We ran r2SCAN+U on monoclinic K₂UI₂Br₄ [C2/m, monoclinic] and found that its average atomic basin volume of potassium from Bader analysis is 24.2 Å3, its average atomic basin volume of uranium from Bader analysis is 20.6 Å3, its average atomic basin volume of iodine from Bader analysis is 55.5 Å3 and its average atomic basin volume of bromine from Bader analysis is 43.0 Å3.
When tetragonal Ce₅Tl₃ [I4/mcm, tetragonal] is calculated with DFT-r2SCAN, the average atomic basin volume of cerium from Bader analysis is 26.8 Å3 and the average atomic basin volume of thallium from Bader analysis is 38.7 Å3.
We ran r2SCAN+rVV10 on C13H9ClCu2N4 [P-1] and found that its average atomic basin volume of copper from Bader analysis is 16.8 Å3, its average atomic basin volume of carbon from Bader analysis is 10.1 Å3, its average atomic basin volume of nitrogen from Bader analysis is 12.4 Å3, its average atomic basin volume of hydrogen from Bader analysis is 6.4 Å3 and its average atomic basin volume of chlorine from Bader analysis is 31.7 Å3.
We ran DFT-r2SCAN on tetragonal Ra₄PbO₅ [I4, tetragonal] and found that its average atomic basin volume of radium from Bader analysis is 28.2 Å3, its average atomic basin volume of lead from Bader analysis is 25.7 Å3 and its average atomic basin volume of oxygen from Bader analysis is 17.1 Å3.
When CsCuTiSe3 [P21/m] is calculated with r2SCAN+rVV10, the average atomic basin volume of cesium from Bader analysis is 35.9 Å3, the average atomic basin volume of copper from Bader analysis is 13.3 Å3, the average atomic basin volume of titanium from Bader analysis is 9.8 Å3 and the average atomic basin volume of selenium from Bader analysis is 30.8 Å3.
We ran DFT-r2SCAN on orthorhombic Sc₂Sn₃ [Fdd2, orthorhombic] and found that its average atomic basin volume of scandium from Bader analysis is 13.1 Å3 and its average atomic basin volume of tin from Bader analysis is 30.0 Å3.
We ran r2SCAN+U on LiCo(SO4)F [P-1] and found that its average atomic basin volume of lithium from Bader analysis is 3.3 Å3, its average atomic basin volume of cobalt from Bader analysis is 9.2 Å3, its average atomic basin volume of sulfur from Bader analysis is 3.4 Å3, its average atomic basin volume of oxygen from Bader analysis is 14.8 Å3 and its average atomic basin volume of fluorine from Bader analysis is 13.6 Å3.
When trigonal TlSrLaBr₆ [P3̄1c, trigonal] is calculated with r2SCAN+rVV10, the average atomic basin volume of thallium from Bader analysis is 33.7 Å3, the average atomic basin volume of strontium from Bader analysis is 19.6 Å3, the average atomic basin volume of lanthanum from Bader analysis is 21.8 Å3 and the average atomic basin volume of bromine from Bader analysis is 44.2 Å3.
When monoclinic RhTi₆S₁₂ [C2/m, monoclinic] is calculated with DFT-r2SCAN, the average atomic basin volume of rhodium from Bader analysis is 14.6 Å3, the average atomic basin volume of titanium from Bader analysis is 8.8 Å3 and the average atomic basin volume of sulfur from Bader analysis is 23.3 Å3.
When hexagonal HfZrAsP [P6₃mc, hexagonal] is calculated with DFT-r2SCAN, the average atomic basin volume of hafnium from Bader analysis is 13.6 Å3, the average atomic basin volume of zirconium from Bader analysis is 14.0 Å3, the average atomic basin volume of arsenic from Bader analysis is 25.8 Å3 and the average atomic basin volume of phosphorus from Bader analysis is 23.0 Å3.
We ran r2SCAN+rVV10 on trigonal CaEuAu₂Bi₂ [P3m1, trigonal] and found that its average atomic basin volume of calcium from Bader analysis is 14.5 Å3, its average atomic basin volume of europium from Bader analysis is 20.9 Å3, its average atomic basin volume of gold from Bader analysis is 29.0 Å3 and its average atomic basin volume of bismuth from Bader analysis is 32.2 Å3.
We ran DFT-r2SCAN on tetragonal Y₂ZrIn [P4/mmm, tetragonal] and found that its average atomic basin volume of yttrium from Bader analysis is 19.6 Å3, its average atomic basin volume of zirconium from Bader analysis is 36.1 Å3 and its average atomic basin volume of indium from Bader analysis is 35.0 Å3.